Calculated properties

## NaMgPd2 (P4/mmm)
PBEsol results
ρ(300 K) for 8 nm × 8 nm wire: 16.6 μΩ-cm

## PdPtTe2 (R3m)
PBEsol results
ρ(300 K) for 8 nm × 8 nm wire: 23.9 μΩ-cm

## β-MgAgSb
PBEsol results
ρ(300 K) for 8 nm × 8 nm wire: 90.3 μΩ-cm

## Li4Mg2AlSi (P-4m2)
PBEsol results
ρ(300 K) for 8 nm × 8 nm wire: 26.6 μΩ-cm
ρ_ph(300 K) × density: 21.0 μΩ cm g/cm³